Calculated properties

gaseous LiBr⁻, doublet, anion of: lithium bromide by ωB97X-D3(BJ) -> Li–Br separation 2.293 Å
gaseous [LiBr]2 by PBE0-D3(BJ) -> d(Li-Br), centre to ligand 2.346 Å, IAO atomic charge at the Li center 0.80 e, Bader charge of the central Li atom 0.90 e, M–M distance, where M is the central atom 2.657 Å